At the r2SCAN level, Zr incorporated on the La sublattice in rock salt LaAs (space group Fm-3m) (1 in 27) shows a DOS within ~0.4 eV of EF of 0.098 states/eV per atom. At the SCAN level, Ag on a lattice site in Pt (1 in 27) shows a DOS within ~0.4 eV of EF of 1.375 states/eV per atom.